## tetragonal HfTi2O6 [I41/amd]
HSE06 (on a learned potential's structures, which DFT didn't relax again where its forces were small, with any size correction from that potential's own relaxations, and in HSE06's lattice) results
Em (Cu_i, lowest-barrier path, HSE06): 0.58 eV

## trigonal Y2In4O9 [P-3c1]
a search for hops corrected in HSE06 (with a learned potential, which alone relaxed some or all structures) results
Em (Cu_i, lowest-barrier path, HSE06): 1.11 eV

## hexagonal RaSnO3 [P63/mmc], ion: Cu, by: interstitial, directions: 1
a search for hops corrected in HSE06 (with a learned potential, which alone relaxed some or all structures) results
Em (Cu_i, lowest-barrier path, HSE06): 3.20 eV

## monoclinic Ni3V2O8 (nickel orthovanadate) [P21/c]
HSE06 (on a learned potential's structures, which DFT didn't relax again where its forces were small, with any size correction from that potential's own relaxations, and in HSE06's lattice) results
Em (Cu_i, lowest-barrier path, HSE06): 1.85 eV

## orthorhombic BeAl2O4 (beryllium aluminate) [Pnma], ion: Cu, by: interstitial, directions: 1
HSE06 (on a learned potential's structures, which DFT didn't relax again where its forces were small, with any size correction from that potential's own relaxations, and in HSE06's lattice) results
Em (Cu_i, lowest-barrier path, HSE06): 1.25 eV

## rhombohedral TlFe(BO3)2 [R-3]
HSE06 (on a learned potential's structures, which DFT didn't relax again where its forces were small, with any size correction from that potential's own relaxations, and in HSE06's lattice) results
Em (Cu_i, lowest-barrier path, HSE06): 0.43 eV

## VB2O4 [C2/c]
HSE06 (on a learned potential's structures, which DFT didn't relax again where its forces were small, with any size correction from that potential's own relaxations, and in HSE06's lattice) results
Em (Cu_i, lowest-barrier path, HSE06): 0.14 eV

## rhombohedral FeAl3O6 [R3], ion: Cu, by: interstitial, directions: 1
HSE06 (on a learned potential's structures, which DFT didn't relax again where its forces were small, with any size correction from that potential's own relaxations, and in HSE06's lattice) results
remark: here with no correction for the supercell's size
Em (Cu_i, lowest-barrier path, HSE06): 1.03 eV